Computed values

We ran r²SCAN+rVV10 on polar o-ZrO2 co-doped with cation-site Gd (3.12%) and anion-site F (1.56%) (stress-free, one quasi-random Zr31GdO63F cell, single domain, axis 1 the long one and 3 along the polarization as counted from fluorite) and found that its clamped-ion piezoelectric constant e33 is 0.64 C/m², its internal-strain part of the piezoelectric constant e33 is -2.29 C/m² and its clamped-ion elastic constant C33 is 417 GPa.